First-principles data

We ran PBE on Ba substituting for K (BaK) in potassium fluorotitanate (P3̄m1) (1 in 6) and found that its mean distance from the doped site to its 12 nearest neighbours is 2.884 Å and its change in volume per atom is -0.844 %.

When La substituting for Sr (LaSr) (site 2 of 3) in Sr₃ZrTiRuO₉ (P3m1) (16.7% La) is calculated with PBEsol (remark: doubtful: the cell's symmetry or starting geometry may have kept it from a lower structure), the mean distance from the doped site to its 12 nearest neighbours is 2.785 Å.

We ran r2SCAN on Ca substituting for Ba (CaBa) in Ba₂ZrRuO₆ (P4/mmm) (1 in 8) (remark: doubtful: the result may have an error that comes from the set-up or the analysis) and found that its mean distance from the doped site to its 12 nearest neighbours is 2.880 Å.